Simulation summary

When SiH₃ adlayer on Si-terminated Mo₃Si(110) (surface cell area 1.35 nm²) is calculated with optB88-vdW//rev-vdW-DF2 (remark: not checked against measurements), the ΔE_f per adsorbate at 0.7 nm^-2 vs. SiH₄(g) and H₂(g), mean is -0.98 eV, the ΔE_f per adsorbate at 3.0 nm^-2 vs. SiH₄(g) and H₂(g), mean is -1.00 eV, the ΔE_f per adsorbate at 3.7 nm^-2 vs. SiH₄(g) and H₂(g), mean is -0.87 eV, the ΔE_f per adsorbate at 4.4 nm^-2 vs. SiH₄(g) and H₂(g), mean is -0.80 eV and the ΔE_f per adsorbate at 5.9 nm^-2 vs. SiH₄(g) and H₂(g), mean is -0.69 eV.
We ran r2SCAN+rVV10 on rescaled rev-vdW-DF2 geometries on Br in place of one Mo atom 0.7 Å below the Mo(111) surface (Br relaxes off the site) (remark: the same calculation in rev-vdW-DF2 missed its lab check on pure metals) and found that its reaction energy for substituting Br for Mo, consuming HBr(g) and yielding ½ H₂(g) and Mo(s) is -1.24 eV and its segregation energy relative to the equivalent site 5.2 Å below the surface (negative if this site is favored) is -5.53 eV.
We ran HSE on N on the O site adjacent to N on the O site (NO–NO) in monoclinic gallium oxide (charge +1, spin 1/2, on the O site with 3 Ga at a mean 1.87 Å and the O site with 3 Ga at a mean 1.87 Å, about C2h symmetry, nucleus: Ga with 4 O at 1.83 to 1.86 Å, 4.16 Å from the atom with the most spin, mean of 4 alike) (remark: this charge is never the stable one; the isotropic part lacks core polarization) and found that its Fermi contact term for ⁶⁹Ga is -2.62 MHz and its ⁶⁹Ga anisotropic hyperfine parameter b (A∥ = a + 2b) is 0.19 MHz.
We ran scalar-relativistic PBE0 on an isolated neutral Na–Ga atom pair (lowest electronic state found, relative to the separated-atom limit) (remark: not checked against measurements) and found that its interaction energy at a separation of 1.6 Å is 5.730 eV, its interaction energy at a separation of 1.8 Å is 3.001 eV, its interaction energy at a separation of 2 Å is 1.410 eV, its interaction energy at a separation of 2.2 Å is 0.404 eV, its interaction energy at a separation of 2.4 Å is -0.145 eV and its interaction energy at a separation of 2.6 Å is -0.416 eV.
When SrSnO₃ with the perovskite structure ((110)-oriented film under 0% biaxial strain, Pnma phase) is calculated with DD-PBE0 on r2SCAN+rVV10 geometries (remark: not checked against measurements; functionals give different space groups), the calculated bandgap energy is 4.14 eV.
When the gas-phase dissociative electron attachment e⁻ + TaH2 → TaH⁻ + H is calculated with ωB97M-V//ωB97X-D3(BJ) (remark: not checked against measurements; a ground state's spin is unsure), the minimum energy thermochemically required for the reaction at 0 K is 2.02 eV.
When an isolated neutral Cl–Hg atom pair (lowest electronic state found, classical scattering, repulsive part of the potential, vs. center-of-mass energy) is calculated with scalar-relativistic PBE0 (remark: not checked against measurements), the diffusion cross section at 100 eV is 4.36 Å², the diffusion cross section at 300 eV is 2.71 Å², the diffusion cross section at 1000 eV is 1.48 Å² and the diffusion cross section at 3000 eV is 0.758 Å².
When Al on Hf's site next to interstitial H in monoclinic HfO2 (space group P21/c) (charge -1, spin 1/2, about C1 symmetry, nucleus: Hf with 7 O at 2.07 to 2.23 Å, 3.26 Å from the atom with the most spin) is calculated with PBEsol on HSE06 geometries (remark: hardly checked against measurements for such a metal; this charge is never the stable one; the orbital term is left out, and may be large; the isotropic part lacks core polarization), the ¹⁷⁷Hf isotropic hyperfine parameter a_iso is -10.2 MHz and the dipolar ¹⁷⁷Hf hyperfine coupling constant T (A∥ = a_iso + 2T) is 4.84 MHz.
We ran harmonic transition-state theory on rev-vdW-DF2 on the reaction Ir(acac)3* → Ir(acac)2* + acac* on Ir(111) (acac: acetylacetonate) (remark: this method missed its lab check on barriers; the barrier may be far too high, as the path may not begin at the reactant's lowest pose; DFT didn't follow the whole path) and found that its decadic logarithm of the forward rate coefficient in s⁻¹ at 200 °C is -1.0, its decadic logarithm of the forward rate coefficient in s⁻¹ at 300 °C is 1.7, its decadic logarithm of the forward rate coefficient in s⁻¹ at 400 °C is 3.5, its log₁₀(k_−1/s⁻¹), reverse step, per site with θ = 1 for each reacting adsorbate, T = 300 °C is -7.5 and its log10 of the reaction probability per gas-surface collision at 300 °C is -1.3.
When an O atom (bonded to 1 In, 1 Ga and 1 Zn; 2.69 Å from the defect) at interstitial H (charge -1; as H on metal; nearest metals Zn at 1.7 Å, In at 2.0 Å, Ga at 2.7 Å, In at 3.2 Å and In at 3.3 Å) in amorphous In-Ga-Zn oxide (In:Ga:Zn = 2:1:1) is calculated with r²SCAN (remark: not checked against measurements; a learned potential made the glass; usually not the lowest form at this charge; without the cell's charged background, about 0.2 eV higher per unit of positive charge; with the core hole its sign may differ), the O 1s XPS binding energy shift (initial-state approximation) referenced to the mean of all O sites in the defect-free film is -0.10 eV and the defect-induced initial-state shift in the O 1s binding energy of the same atom is -0.29 eV.
We ran optB88-vdW//r2SCAN+rVV10 on the reaction SiMe3(NHSiMe3) → hmds* + H* (by N-H scission, opening one of the surface's Si-O bonds; SiMe3(NHSiMe3) = hexamethyldisilazane) on methyl-functionalized amorphous SiO₂ (model of SiOCH) with 2.8 Si-CH₃/nm² and 1.4 OH/nm² (1.45 nm² supercell) (remark: not checked against measurements; one patch of a glass that a learned potential made; the slab may have a lower form) and found that its adsorbed-product state energy with respect to the isolated reactants is 0.78 eV.
When the gas-phase dissociation RuF2(CO)2 → RuF(CO)2 + F is calculated with r2SCAN-D4//ωB97X-D3(BJ) (remark: not checked against measurements; a ground state's spin is unsure), the bond dissociation energy D_0 is 3.47 eV.
When the gas-phase DEA pathway of AlH(OH)₂ with AlH(OH)⁻ as the ionic fragment and OH as the neutral fragment is calculated with B2GP-PLYP-D3(BJ)//ωB97X-D3(BJ) (remark: not checked against measurements), the minimum energy thermochemically required for the reaction at 0 K is 4.58 eV.
We ran scalar-relativistic CCSD(T) on an isolated neutral O–I atom pair (lowest electronic state found, relative to the separated-atom limit) (remark: not checked against measurements) and found that its interaction energy at a separation of 1.1 Å is 41.48 eV, its interaction energy at a separation of 1.2 Å is 23.00 eV, its interaction energy at a separation of 1.3 Å is 11.77 eV, its interaction energy at a separation of 1.4 Å is 5.100 eV, its interaction energy at a separation of 1.5 Å is 1.256 eV and its interaction energy at a separation of 1.6 Å is -0.850 eV.
We ran optB88-vdW//r2SCAN+rVV10 on the reaction MoCl5 → MoCl4* + Cl* at a full inhibitor layer of aniline (bound by aniline → aniline*; 1.8 per nm²), less one molecule per cell, on bare Pt(111) (1.67 nm² cell) (remark: not checked against measurements) and found that its E_TS relative to the separated reactants is -2.91 eV, its reaction barrier from the adsorbed state is 0.12 eV and its transition-state energy difference between the inhibited and uninhibited surfaces (inhibited − uninhibited, each at its best site) is -0.57 eV.
When CrB-type niobium monoboride (space group Cmcm, #63) (structure optimized with r2SCAN, axes chosen so that b > a > c) is calculated with r2SCAN + Boltzmann transport with a constant mean free path (remark: not checked against measurements), the [ρ(B) − ρ(0)]/ρ(0) (orbital, B ⊥ J, mean of three axes, Bλ = 100 T nm) is 1.3 %, the [ρ(B) − ρ(0)]/ρ(0) (orbital, B ⊥ J, mean of three axes, Bλ = 1000 T nm) is 47 %, the ordinary (orbital) longitudinal magnetoresistance averaged over three axes at a field–mean-free-path product of 100 T nm is 0.85 % and the ordinary (orbital) longitudinal magnetoresistance averaged over three axes at a field–mean-free-path product of 1000 T nm is 28 %.
When Re single atom on suspended monolayer h-BN with a single V_B defect is calculated with rev-vdW-DF2 on r2SCAN+rVV10 geometries (remark: the same calculation in r2SCAN+rVV10 missed its lab check), the most favorable site energy, adatom on the perfect sheet as reference is -9.01 eV and the transition-state energy of through-layer migration, adatom on the pristine layer as reference is -7.90 eV.
When interstitial Al in alpha-Al2O3 (space group R-3c) (charge +3, atom: Al with 6 O at 1.85 Å and 2 Al at 2.31 Å, part of the defect) is calculated with r²SCAN, the QTAIM atomic charge of Al in the ground state is 2.48 e and the change in Al Bader charge relative to the perfect crystal is -0.03 e.
When the transition state for diffusion of N into the W(110) surface (the most weakly bound atom of an adsorbed layer of 5.3 N atoms/nm² (3 per cell), with the others left on the surface, between its most stable site up to 2.15 Å deep and that 2.15 to 4.3 Å deep) is calculated with rev-vdW-DF2, the perpendicular height of nitrogen measured from the outermost atoms of the clean surface is -3.23 Å, the N–W nearest-neighbour distance is 1.96 Å, the r(N···N) to the closest other N in the layer is 5.15 Å and the atoms-in-molecules (AIM) charge of nitrogen is -1.42 e.
We ran unimolecular rate theory on ωB97M-V//PBE0-D3(BJ) on gaseous SiCl3OCH3 (10 Pa in 100 Pa N₂) (remark: this method missed its lab check on main-group rates) and found that its log10 of the total first-order rate constant for one-step unimolecular decomposition, in s⁻¹, at 100 °C is -35.0, its log10 of the total first-order rate constant for one-step unimolecular decomposition, in s⁻¹, at 200 °C is -24.8, its log10 of the total first-order rate constant for one-step unimolecular decomposition, in s⁻¹, at 300 °C is -18.1, its log10 of the total first-order rate constant for one-step unimolecular decomposition, in s⁻¹, at 400 °C is -13.1 and its onset temperature of one-step unimolecular decomposition, criterion k_tot = 0.01 s⁻¹ is 770 °C.
We ran HSE06 on r2SCAN geometries on an O atom (bonded to 3 In and 1 Ga; 2.53 Å from the defect) at an O vacancy holding one H (charge -1; as H on metal; the missing O was bonded to 2 In and 1 Zn; nearest metals In at 1.8 Å, In at 1.8 Å, Zn at 2.0 Å, Ga at 3.0 Å and Ga at 3.4 Å) in amorphous InGaZnO4 (cooled at 3 K/ps) (remark: such values missed their lab check; a learned potential made the glass; metals trap two of the electrons, and in HSE06 such forms are almost never as stable as charge +1) and found that its ¹⁷O quadrupole coupling constant (C_Q) is -3.19 MHz.
We ran r2SCAN on HSE06 geometries on O on the C site adjacent to As on the Si site (OC–AsSi) in 4H-silicon carbide (4H polytype, charge +2, spin 1/2, on the hexagonal site of C and the quasi-cubic site of Si, about Cs symmetry, nucleus: As with 3 C at 1.90 Å, part of the defect and with the most spin) and found that its ⁷⁵As nuclear quadrupole coupling constant is 10.5 MHz and its net spin within the atom's Voronoi cell is 0.449 electrons.
When Mg-Ti co-doped wurtzite AlN with 4.17% Mg and 4.17% Ti on the cation sites (cell and ions relaxed to zero stress, single Al₄₄Mg₂Ti₂N₄₈ SQS cell) is calculated with r2SCAN+rVV10, the (Z*_11 + Z*_22)/2 of N, mean, with axis 3 along c is -2.55 e and the mean Z*_33 of N (3 ∥ c) is -2.72 e.
When Si on the Ti site (SiTi) in rutile titanium dioxide is calculated with DD-RSH-CAM, the maximum stable charge state, q_max is 2 e and the lowest value of q among the stable charge states is 0.00 e.
When the reaction Ti(Cp)* → Ti(cyclo[CCHCHCHCH])* + H* on Si-terminated TiSi(210) (axes b < c < a) is calculated with rev-vdW-DF2 (remark: this method puts whole depositions too far uphill), the reaction energy at infinite separation of the adsorbed species is 0.20 eV.
When water attack on cluster-modeled InP (In(OH)₂(H₂O)-PH₂) with In-P bond rupture in aqueous solution (1 further explicit water, in pure water, hydrolysis) is calculated with ωB97M-V/SMD//B3LYP-D4 (remark: this method missed its lab check; includes the metal's uptake of water; the metal may hold too few waters), the E_elec(RC) rel. to isolated reactants is -53.8 kJ/mol, the electronic energy of the first transition state relative to the separated reactants (3 H transfers) is 62.9 kJ/mol, the electronic energy of the intermediate relative to the separated reactants (with the bond whole and no new group other than water on the metal) is -3.8 kJ/mol, the ΔE_elec of the In–P bond-breaking transition state TS2 vs. separated reactants is 10.7 kJ/mol and the ΔE_elec of the product complex vs. separated reactants is 8.0 kJ/mol.
When the reaction F(g) → F(surface) on F/InP(110) with 2.7 F atoms nm⁻² adsorbed on the originally clean surface (1.47 nm² surface cell) is calculated with r2SCAN+rVV10 (remark: this method missed its lab check on metals; a rebuilt layer, which a real surface needn't reach), the ΔE_r averaged over coverage from 0 to this value is -4.32 eV.
We ran r2SCAN-D4//ωB97X-D3(BJ) on the pre-reactive complex in the gas-phase reaction of SiCl₃(CH₂CH₂CH₃) with Si(OH)(OSiH₃)₃ to give SiCl₂(OH)(CH₂CH₂CH₃) and SiCl(OSiH₃)₃ (singlet; second reactant: a molecular model of a lone silanol; surface modeled: silica) (remark: not checked against measurements) and found that its enthalpy change from the free reactants at 298 K is -22.0 kJ/mol.
When the reaction CH3CCHCCH2* → CH2CCHCCH2* + H* on Ni/Si-terminated NiSi(111) is calculated with RPBE//rev-vdW-DF2 (remark: not checked against measurements), the reaction energy at infinite separation of the adsorbed species is 0.04 eV.
We ran ωB97M-V/SMD//B3LYP-D4 on the aqueous oxidation of the Si-Si bond of SiH2-SiH2 in the ring SiH2(SiH2)5 (a cluster model of amorphous silicon) by HO2⁻ (stepwise oxidation mechanism, 3 additional explicit waters, etchant concentration 1 mol/L) (remark: this method missed its lab check) and found that its gas-phase electronic component of the free-energy barrier at 25 °C is -95.4 kJ/mol, its implicit solvation contribution to the free energy barrier at 25 °C is 86.5 kJ/mol, its ZPE part of the Gibbs barrier (25 °C) is 3.8 kJ/mol, its thermal enthalpy contribution to the Gibbs free energy of activation at 25 °C is 1.6 kJ/mol and its −TΔS‡ at 25 °C is 51.6 kJ/mol.
When the reaction HfCl4 → HfCl3* + Cl* (dissociative adsorption) on GaAs(110) clean surface (1.35 nm² surface cell) is calculated with RPBE//r2SCAN+rVV10 (remark: not checked against measurements), the adsorption energy prior to reaction, negative for binding is 0.20 eV and the reaction energy from separated reactants to product is 0.63 eV.
When wurtzite Al0.67Sc0.33N with Ca on 4.17% of the cation sites and Si on 4.17% of the cation sites (stress-free, one quasi-random Al28Sc16Si2Ca2N48 cell) is calculated with HSE, the longitudinal sound velocity v_33^D is 8.73 km/s.